Computed values

When the Ta site occupied by Al in a stack of amorphous Al₂O₃ between two TaN(001) contacts with an extra 4.8 O per nm² (interface 1, first electrode layer from the oxide, 5 nitrogen and 1 oxygen neighbours, N = 8.0×10¹³ cm⁻²) is calculated with r²SCAN (remark: one site in one model), the shortest bond length of the Al atom, to O is 1.76 angstrom and the Bader partial charge of Al is 2.52 e.